At the SevenNet-l3i5 (machine-learned potential) level, the (100) facet of D022 TaNi3 (5.4 Å film) shows a γ_surf of 2.02 J/m2. According to BEEF-vdW, the (11-20) surface of Pd8AuSn6 (space group R-3) (7.8 Å film) (remark: doubtful: it includes the strain energy of another functional's geometry) has a γ_surf of 0.92 J/m2. At the GGA-PBEsol level, the (110) surface of RuPtZnAl (space group F-43m) (8.5 Å film) shows a γ_surf of 2.17 J/m2. At the r2SCAN meta-GGA level, the (100) surface of CaRhPtGa2 (space group P4/nmm) (8.5 Å film) shows a γ_surf of 1.30 J/m2. At the PBEsol+U level, the (101) surface of tetragonal scheelite BiVO4 (space group I41/a) (4.7 Å film) (remark: doubtful: it includes the strain energy of another functional's geometry) shows a γ_surf of 0.51 J/m2. According to r²SCAN+rVV10, the (110) surface of half-Heusler VRuSb (space group F-43m) (10.6 Å film) has a γ_surf of 2.08 J/m2. According to PBEsol+SOC, the (100) facet of MnCoZn2 (space group No. 139) (3.6 Å film) (remark: doubtful: it includes the strain energy of another functional's geometry) has a γ_surf of 1.81 J/m2. According to GGA-PBEsol, the (100) facet of AuAg2Sn (space group No. 119) (8.6 Å film) has a γ_surf of 0.88 J/m2. At the r2SCAN meta-GGA level, the (100) facet of CaRh2Si2 (space group No. 139) (4.0 Å film) shows a γ_surf of 1.76 J/m2. At the PET-MAD-S 1.6 (machine-learned potential) level, the (110) facet of VW2Si6 (space group No. 139) (4.5 Å film) shows a γ_surf of 2.31 J/m2. At the HSE06 hybrid DFT level, the (001) surface of TaVSi (space group Pnma) (11.8 Å film) (remark: doubtful: it includes the strain energy of another functional's geometry) shows a γ_surf of 3.17 J/m2. At the HSE06 hybrid DFT level, the (110) facet of WRu3CoSi5 (space group No. 99) (8.2 Å film) (remark: doubtful: it includes the strain energy of another functional's geometry) shows a γ_surf of 1.53 J/m2. According to SevenNet-l3i5 (machine-learned potential), the (110) facet of Ir4Co (space group No. 87) (8.4 Å film) has a γ_surf of 3.10 J/m2. At the GGA-PBEsol level, the (100) facet of Rh5Ge3 (space group No. 55) (8.1 Å film) shows a γ_surf of 1.80 J/m2. According to HSE06 hybrid DFT, the (100) facet of Cs2MgCl4 (space group No. 139) (5.1 Å film) has a γ_surf of 0.14 J/m2. According to r2SCAN meta-GGA, the (11-20) facet of ZnInAsSe (space group No. 160) (4.2 Å film) has a γ_surf of 0.39 J/m2. At the HSE06 hybrid DFT level, the (010) facet of Cd4HgSeTe4 (space group No. 8) (9.1 Å film) shows a γ_surf of 0.20 J/m2. According to DFT-LDA, the (11-20) facet of PbMn2O6 (space group No. 162) (9.8 Å film) (remark: not the ground state; doubtful: it includes the strain energy of another functional's geometry) has a γ_surf of 0.75 J/m2. At the GGA-PBEsol level, the (110) facet of MnRu5Al4 (space group No. 123) (8.4 Å film) shows a γ_surf of 2.57 J/m2. According to DFT-LDA, the (001) facet of AgCu (space group No. 65) (12.4 Å film) (remark: doubtful: it includes the strain energy of another functional's geometry) has a γ_surf of 1.84 J/m2. At the GGA-PBEsol level, the (11-20) facet of Ba2Au2SnAs (space group No. 187) (4.6 Å film) shows a γ_surf of 0.69 J/m2. According to GGA-PBEsol, the (001) surface of CdAs2 (space group P21/c) (4.1 Å film) has a γ_surf of 0.43 J/m2. At the HSEsol level, the (100) surface of MgMnP (space group P4/nmm) (5.6 Å film) (remark: doubtful: it includes the strain energy of another functional's geometry) shows a γ_surf of 0.99 J/m2. According to HSE06 hybrid DFT, the (100) facet of magnesium sulfide (MgS) (space group No. 136) (10.2 Å film) has a γ_surf of 0.44 J/m2. According to r2SCAN meta-GGA, the (100) facet of trinickel silicide (Ni3Si) (space group No. 139) (7.0 Å film) has a γ_surf of 2.34 J/m2. According to r2SCAN meta-GGA, the (110) facet of half-Heusler MgCuSb (6.5 Å film) has a γ_surf of 0.87 J/m2. According to optB88-vdW, the (010) facet of Ba6O5F (space group No. 12) (5.8 Å film) (remark: doubtful: it includes the strain energy of another functional's geometry) has a γ_surf of 1.49 J/m2. At the GGA-PBEsol level, the (110) facet of FeCo2 (space group No. 12) (3.4 Å film) shows a γ_surf of 2.77 J/m2. At the DFT-LDA level, the (110) facet of Mg2AuAg (space group No. 225) (11.5 Å film) (remark: doubtful: it includes the strain energy of another functional's geometry) shows a γ_surf of 1.21 J/m2. At the EAM (force field) level, the (101) surface of MoFe2Pt3 (space group P4/mmm) (10.5 Å film) shows a γ_surf of 2.52 J/m2. According to WC, the (110) facet of Ca2Sn2AsP (space group No. 99) (8.9 Å film) (remark: doubtful: it includes the strain energy of another functional's geometry) has a γ_surf of 0.52 J/m2. According to r2SCAN meta-GGA, the (100) surface of TiTa2W2Mo4 (space group C2/m) (12.8 Å film) has a γ_surf of 3.31 J/m2.